## Ba3Sr3Pd4 (Amm2)
r2SCAN results
product of resistivity and electron mean free path along the least favourable axis: 80.0 ×10⁻¹⁶ Ω m²

## Sc2ZrPt9 (P4/mmm)
r2SCAN results
product of resistivity and electron mean free path along the least favourable axis: 15.9 ×10⁻¹⁶ Ω m²

## La2RhGa (P21/m)
r2SCAN results
product of resistivity and electron mean free path along the least favourable axis: 25.8 ×10⁻¹⁶ Ω m²

## Mg4Rh2SnGe (P-6m2)
r2SCAN results
product of resistivity and electron mean free path along the least favourable axis: 62.2 ×10⁻¹⁶ Ω m²

## HfZrSn4 (Amm2)
r2SCAN results
product of resistivity and electron mean free path along the least favourable axis: 52.0 ×10⁻¹⁶ Ω m²

## Ga1 Ni1 Y2 (P4/mmm, no. 123)
r2SCAN results
product of resistivity and electron mean free path along the least favourable axis: 31.5 ×10⁻¹⁶ Ω m²

## ZrIrZn (Cmcm)
r2SCAN results
product of resistivity and electron mean free path along the least favourable axis: 25.7 ×10⁻¹⁶ Ω m²

## Co1 Ti1 Zn2 (Pmmn, no. 59)
r2SCAN results
product of resistivity and electron mean free path along the least favourable axis: 61.8 ×10⁻¹⁶ Ω m²

## Ca2RhGe (Amm2)
r2SCAN results
product of resistivity and electron mean free path along the least favourable axis: 85.7 ×10⁻¹⁶ Ω m²

## Cu1 Ga2 Y1 (Cmcm, no. 63)
r2SCAN results
product of resistivity and electron mean free path along the least favourable axis: 20.9 ×10⁻¹⁶ Ω m²

## La2TaIr4Si3 (P-4m2)
r2SCAN results
product of resistivity and electron mean free path along the least favourable axis: 56.4 ×10⁻¹⁶ Ω m²

## Ca2 In3 Mg1 (Fmmm, no. 69)
r2SCAN results
product of resistivity and electron mean free path along the least favourable axis: 33.1 ×10⁻¹⁶ Ω m²